{"formula": "anti-K2NiF4-type Sr4Sb2O", "xc": "G0W0 from r²SCAN", "G0W0 onset of fast impact ionisation for electrons [eV]": 5.32, "calculated G₀W₀ bandgap E_g entering the impact ionisation rates [eV]": 2.05, "onset energy of fast impact ionization for holes (G0W0) [eV]": 8.0, "hot-electron lifetime 15 eV above the conduction band edge (G0W0) [fs]": 0.40}
{"formula": "corundum-type In2O3", "sg": "R-3c", "xc": "G0W0 from r²SCAN", "G0W0 onset of fast impact ionisation for electrons [eV]": 10.89, "calculated G₀W₀ bandgap E_g entering the impact ionisation rates [eV]": 3.06, "onset energy of fast impact ionization for holes (G0W0) [eV]": 11.2, "hot-electron lifetime 15 eV above the conduction band edge (G0W0) [fs]": 2.95, "observed": "optical gap 3.7 eV (corundum (α))"}
{"formula": "Cs2AgBiCl6 double perovskite", "xc": "G0W0 from r²SCAN", "G0W0 onset of fast impact ionisation for electrons [eV]": 8.91, "calculated G₀W₀ bandgap E_g entering the impact ionisation rates [eV]": 3.39, "onset energy of fast impact ionization for holes (G0W0) [eV]": 10.6, "hot-electron lifetime 15 eV above the conduction band edge (G0W0) [fs]": 1.46, "observed": "band gap 2.77 eV (double perovskite)"}
{"formula": "8H-SiC", "sg": "P63mc", "xc": "G0W0 from r²SCAN", "G0W0 onset of fast impact ionisation for electrons [eV]": 9.09, "calculated G₀W₀ bandgap E_g entering the impact ionisation rates [eV]": 3.02, "onset energy of fast impact ionization for holes (G0W0) [eV]": 6.8, "hot-electron lifetime 15 eV above the conduction band edge (G0W0) [fs]": 1.21, "observed": "band gap 2.86 eV (8H, indirect, exciton gap)"}
{"formula": "monoclinic ZrSe2S", "sg": "#11", "xc": "G0W0 from r²SCAN", "G0W0 onset of fast impact ionisation for electrons [eV]": 4.88, "calculated G₀W₀ bandgap E_g entering the impact ionisation rates [eV]": 1.51, "onset energy of fast impact ionization for holes (G0W0) [eV]": 3.9, "hot-electron lifetime 15 eV above the conduction band edge (G0W0) [fs]": 0.59}
{"formula": "skutterudite Ge3Ir2S3", "xc": "G0W0 from r²SCAN", "G0W0 onset of fast impact ionisation for electrons [eV]": 4.36, "calculated G₀W₀ bandgap E_g entering the impact ionisation rates [eV]": 1.56, "onset energy of fast impact ionization for holes (G0W0) [eV]": 5.0, "hot-electron lifetime 15 eV above the conduction band edge (G0W0) [fs]": 0.58}
{"formula": "orthorhombic GaBr", "sg": "#63", "xc": "G0W0 from r²SCAN", "G0W0 onset of fast impact ionisation for electrons [eV]": 5.51, "calculated G₀W₀ bandgap E_g entering the impact ionisation rates [eV]": 2.21, "onset energy of fast impact ionization for holes (G0W0) [eV]": 5.4, "hot-electron lifetime 15 eV above the conduction band edge (G0W0) [fs]": 0.47}
{"formula": "trigonal Bi2Ge2S5", "sg": "#164", "xc": "G0W0 from r²SCAN", "G0W0 onset of fast impact ionisation for electrons [eV]": 4.36, "calculated G₀W₀ bandgap E_g entering the impact ionisation rates [eV]": 1.01, "onset energy of fast impact ionization for holes (G0W0) [eV]": 3.9, "hot-electron lifetime 15 eV above the conduction band edge (G0W0) [fs]": 0.46}
{"formula": "trigonal MgZrI6", "sg": "#163", "xc": "G0W0 from r²SCAN", "G0W0 onset of fast impact ionisation for electrons [eV]": 5.86, "calculated G₀W₀ bandgap E_g entering the impact ionisation rates [eV]": 3.28, "onset energy of fast impact ionization for holes (G0W0) [eV]": 11.7, "hot-electron lifetime 15 eV above the conduction band edge (G0W0) [fs]": 0.83}
{"formula": "skutterudite Sn3Ir2Se3", "sg": "R-3", "xc": "G0W0 from r²SCAN", "G0W0 onset of fast impact ionisation for electrons [eV]": 4.04, "calculated G₀W₀ bandgap E_g entering the impact ionisation rates [eV]": 1.07, "onset energy of fast impact ionization for holes (G0W0) [eV]": 4.1, "hot-electron lifetime 15 eV above the conduction band edge (G0W0) [fs]": 0.59}
{"formula": "Sr3MoO6", "sg": "R-3", "xc": "G0W0 from r²SCAN", "G0W0 onset of fast impact ionisation for electrons [eV]": 8.93, "calculated G₀W₀ bandgap E_g entering the impact ionisation rates [eV]": 4.58, "onset energy of fast impact ionization for holes (G0W0) [eV]": 13.9, "hot-electron lifetime 15 eV above the conduction band edge (G0W0) [fs]": 1.20}
{"formula": "GeSe", "sg": "Cmcm", "xc": "G0W0 from r²SCAN", "G0W0 onset of fast impact ionisation for electrons [eV]": 3.7, "calculated G₀W₀ bandgap E_g entering the impact ionisation rates [eV]": 0.81, "onset energy of fast impact ionization for holes (G0W0) [eV]": 3.8, "hot-electron lifetime 15 eV above the conduction band edge (G0W0) [fs]": 0.44, "observed": "GeSe (orthorhombic distorted rocksalt, Pnma): band gap 1.1 eV"}